Within r²SCAN, Cs₄CuCdSnAs (P2₁/m) is found to have an E_form of -0.34 eV atom⁻¹.

Fe3Cu2Au3 (P4/mmm) was studied in r²SCAN (remark: the magnetic order is undecided), where its net magnetization equals 0.00 μB/atom.